Simulation summary

Q: What does r2SCAN give for N_Se (site 2 of 4) in CdZn5S2Se4 in P1, no. 1 (site fraction 1/8) (remark: doubtful: it includes the strain energy of another functional's geometry)?
A: The substitution energy is 3.4 eV.

Q: What does HSE06 give for Nb substituting for Ta in TaCoSi in F-43m (1 in 8) (remark: doubtful: it includes the strain energy of another functional's geometry)?
A: The substitution energy is 0.0 eV.